Computed values

formula; system; method; remark; log10 of the uptake rate on oxidised TiN over that on SiO2 (250 °C); log10 of the uptake rate on oxidised TiN over that on SiO2 (400 °C); log10 of the uptake rate on oxidised TiN over that on SiO2 (550 °C)
TiN(111), with a full layer of O in the places of the next N, and H on one O in three versus amorphous SiO2 with 4.1 OH per nm²; "initial uptake of MoCl5 after the inhibitor trimethoxy(propyl)silane (100 Pa; a full layer wherever it stays), precursor at 10 Pa"; transition-state theory on optB88-vdW//r2SCAN+rVV10 (no better than guessing on published processes); "r2SCAN+rVV10 missed its lab check on sticking probabilities; first steps on ideal surfaces, not a film's selectivity; one patch of a glass that a learned potential made; the slab has a lower form; this approach missed its lab check on selectivity; uptake on SiO2 may be too low; uptake on oxidised TiN is rough"; 21.3; 17.6; 1.0